First-principles data

Y₃RuO₇ in C222₁ | r2SCAN | rigidity modulus 83.4 GPa | Young modulus 211 GPa | Poisson coefficient 0.26 | mass per unit volume 5.61 g/cm3 | bulk modulus (K) 139 GPa | universal anisotropy index A^U 0.42